Computed values

Hf$_{2}$TaS$_{4}$Se$_{2}$ in C2/m, 2D sheet, thickness of 2 layers; rVV10; vacuum work function 5.29 eV